r²SCAN predicts that hexagonal Ru<sub>5</sub>Pt<sub>3</sub> [#187] has a volume of 14.3 Å³ per atom.